First-principles data

1. Pd<sub>8</sub>Mo [I4/mmm]: GGA-PBEsol (remark: without LO-TO splitting) highest Γ-point phonon frequency 219 1/cm
2. BiScO<sub>4</sub> [Cmmm], Sc-site Y, 1 in 4: DD-r2SCANH (remark: doubtful) calculated largest energy gap near the Fermi level 2.195 eV
3. Ga<sub>6</sub>Mg<sub>2</sub>Ba [Immm], (100) face, 8.6 Å film: HSE06 vacuum work function 3.67 eV
4. Sn<sub>7</sub>Ru<sub>5</sub> [I4mm]: HSE06 N(E) within ~0.4 eV of E<sub>F</sub> 0.527 states/eV per atom
5. L12 Pt3In [Pm-3m], Bi substituting for In, 1 in 8: vdW-DF3-opt2 (remark: doubtful: it includes the strain energy of another functional's geometry) substitutional energy 1.02 eV
6. SrCuP [P-6m2], (11-20) surface, 10.1 Å film: r²SCAN CBM depth below vacuum 2.84 eV
7. V<sub>2</sub>TaN [C2/m], (001) face, 5.6 Å film: PBEsol+DMFT calculated band gap E<sub>g</sub> 0.00 eV
8. GaIn<sub>6</sub>P<sub>5</sub>As<sub>2</sub> [Cm]: r²SCAN a 7.225 angstrom, b-axis lattice constant 4.172 angstrom, cell parameter along the c axis 24.02 angstrom